At the r²SCAN level, tetragonal tantalum chromium carbide (TaCrC) [P4/nmm, #129] shows a calculated electronic band gap of 0.00 eV. At the r²SCAN level, cubic Mn2CoPd intermetallic [Fm-3m, #225] shows a calculated electronic band gap of 0.00 eV. According to r2SCAN+rVV10, rhombohedral Cr3BS6 [R-3, #148] has a formation energy from the elements of -0.89 eV atom⁻¹. According to r²SCAN, orthorhombic zirconium nitride (Zr6N7) [Cmcm, #63] has a mass density of 6.76 g/cm3, a formation energy with respect to competing phases of 14 meV per atom, a cohesive energy per atom of 7.07 eV atom⁻¹ and a total DOS at the Fermi energy of 0.20 per eV per atom. According to vdW-DF3-opt2, tetragonal NaSrMgBiTe [P4/nmm, #129] has a formation energy from the elements of -0.95 eV atom⁻¹. According to r2SCAN+rVV10, triclinic K3Mn5Al3SbO18 [P1, #1] has a mass density of 3.56 g/cm3, a formation energy with respect to competing phases of 65 meV per atom and a cohesive energy per atom of 5.19 eV atom⁻¹. According to r2SCAN+rVV10, MgCN2 [Pnma] has an average volume per atom of 10.4 Å3/atom. According to r²SCAN, cubic scandium cobalt palladium antimonide (Sc4CoPd3Sb4) [P-43m, #215] (remark: the magnetic order is undecided) has a highest magnetic moment on any atom of 0.49 μ_B, a magnetic polarization J of 0.02 T, a Fermi-level spin polarization magnitude of 55 % and a lowest energy among non-FM spin configurations, referenced to FM of 3 meV per magnetic atom. At the r2SCAN+rVV10 level, Mn6CN2 [I41/amd] shows a current spin polarization P (maximized over direction) of 24 %. According to r2SCAN+U, Ni3MoO6 [P21/c] has a magnetic moment per atom of 0.00 μ_B/atom. At the r2SCAN+rVV10 level, CaBiSiO4Cl [P2/c] shows a B_0 of 104 GPa. At the r2SCAN+U level, tetragonal copper gold oxide (Cu2Au2O5) [I41/a, #88] shows an average volume per atom of 11.8 Å3/atom. At the r²SCAN level, orthorhombic protactinium chromium silicide (Pa2CrSi2) [Cmmm, #65] shows a mass density of 9.49 g/cm3, a formation energy with respect to competing phases of 193 meV per atom, a cohesive energy per atom of 5.33 eV atom⁻¹ and a total DOS at the Fermi energy of 1.07 per eV per atom. According to r²SCAN, monoclinic SrW3 intermetallic [P21/m, #11] has a highest magnetic moment on any atom of 0.19 μ_B, a magnetic polarization J of 0.00 T, a Fermi-level spin polarization magnitude of 0.00 % and a lowest energy among non-FM spin configurations, referenced to FM of -23 meV per magnetic atom. At the r²SCAN level, a (001)-oriented surface of tetragonal calcium copper nitride (CaCuN) [P42/mmc, #131] (remark: may be polar) shows a surface energy γ of 1.88 J/m². According to r2SCAN+rVV10, trigonal FeHfNS2 [P-3m1, #164] has a formation energy from the elements of -1.21 eV atom⁻¹. According to r2SCAN+rVV10, the (110) orthorhombic Cr3TeSe2 surface [Cmcm, #63] has a surface energy γ of 0.67 J/m². According to r2SCAN+U, BaPbCr2O5 [P21/m] has a magnetic moment per atom of 0.00 μ_B/atom. According to r²SCAN, monoclinic magnesium molybdenum nitride (Mg3MoN4) [P21/m, #11] has a B_0 of 106 GPa. According to HSE, Ra2LaNbO6 [C2/m] (no spin) has a formation energy from the elements of -3.04 eV atom⁻¹. According to r2SCAN+rVV10, tetragonal Mg5CBi2 [I-4m2, #119] has an average volume per atom of 22.1 Å3/atom. According to r2SCAN+rVV10, trigonal AlSiTe3 [P-31m, #162] has a B_0 of 30 GPa. At the r²SCAN level, BaLa5Ir3 [P21/m] shows a mass density of 7.74 g/cm3, a formation energy with respect to competing phases of 91 meV per atom, a cohesive energy per atom of 5.34 eV atom⁻¹ and a total DOS at the Fermi energy of 0.75 per eV per atom. According to r²SCAN, tetragonal iron palladium aluminum boride (FePd6AlB) [P4, #75] has a B_0 of 178 GPa. At the r²SCAN level, a (20-21)-oriented surface of hexagonal BaMnO3 (barium manganite) [P-6m2, #187] (remark: may be polar) shows a surface energy γ of 1.10 J/m². According to r²SCAN, tetragonal barium manganese fluoride (BaMn4F12) [P4/mmm, #123] has a mass density of 3.75 g/cm3, a formation energy with respect to competing phases of 15 meV per atom, a cohesive energy per atom of 4.61 eV atom⁻¹ and a total DOS at the Fermi energy of 0.15 per eV per atom. At the r2SCAN+rVV10 level, Bi2Sb2TeSe5 [P-1] shows a formation energy from the elements of -0.32 eV atom⁻¹. At the r2SCAN+U level, cubic nickel scandium oxide (NiSc3O6) [Pa-3, #205] shows a magnetic moment per atom of 0.00 μ_B/atom. According to PBEsol+DMFT at 600 K with J = 0.44 eV, paramagnetic, tetragonal strontium cobalt nitride (SrCoN) [P42/mmc, #131] (j: 0.44, double counting: following, bands: pbesol, kelvin: 600) has an E_g (DMFT, paramagnetic) of 0.0 eV, a DMFT quasiparticle mass enhancement m*/m_b of 2.88, a γ per formula unit (DMFT) of 25.6 mJ/(mol K²), a largest long-lived local moment along one axis in paramagnetic DMFT of 0.89 μ_B and a largest DMFT instantaneous local moment m_inst along the spin quantisation axis of 1.54 μ_B. At the r²SCAN level, Ba3YN3 [P1] shows a mass density of 4.75 g/cm3, a formation energy with respect to competing phases of 128 meV per atom, a cohesive energy per atom of 4.40 eV atom⁻¹ and a total DOS at the Fermi energy of 0.22 per eV per atom. According to r2SCAN+U, monoclinic gadolinium iron chromium oxide (Gd2FeCrO6) [P21/c, #14] has an average volume per atom of 11.4 Å3/atom. At the r²SCAN level, orthorhombic copper magnesium gold oxide (CuMgAuO2) [Cccm, #66] shows a magnetic moment per atom of 0.00 μ_B/atom.